Calculations on Pt substituting for Au in NiAu2In [P4/mmm] (1 in 16) with optB88-vdW yield a DOS near EF (about ±0.4 eV) of 0.460 states/eV per atom.
With GGA-PBEsol, we obtain for a Mg_Ag center (next to 6 Ag and 6 Pd) in Pd4Ag5 [I4/mmm] (1 out of 15) (remark: doubtful) a DOS near EF (about ±0.4 eV) of 0.516 states/eV per atom.
Calculations on a neutral V_Ge center in YIrGe [Pnma] (supercell of 24 atoms) with r2SCAN+SOC yield a DOS near EF (about ±0.4 eV) of 0.467 states/eV per atom.
With DFT-LDA, we obtain for a Ru_Ir center in rutile-type IrO2 (1 out of 8) a DOS near EF (about ±0.4 eV) of 0.481 states/eV per atom.
Calculations on Cr2Ti3NbN6 [P3m1] with OFR2 yield a DOS near EF (about ±0.4 eV) of 0.378 states/eV per atom, a DOS spin polarization near EF of -2.68 % and a largest local spin magnetic moment μ_spin of 2.575 μ_B.
With rMS-RPBEl, we obtain for P substituting for C (site 5 of 5) in Si6C5Ge [Pm] (20% P) a DOS near EF (about ±0.4 eV) of 0.131 states/eV per atom.
Calculations on a neutral V_P center (5-fold site) in Sr2ScPd7P3 [I-4m2] (supercell of 26 atoms) with HSE06 hybrid DFT yield a DOS near EF (about ±0.4 eV) of 0.342 states/eV per atom.
With AM05, we obtain for Ba3Cu2Fe2O5Se2 [I4/mmm] (remark: not the ground state) a DOS near EF (about ±0.4 eV) of 0.397 states/eV per atom, a DOS spin polarization near EF of -22.55 % and a largest local spin magnetic moment μ_spin of 3.259 μ_B.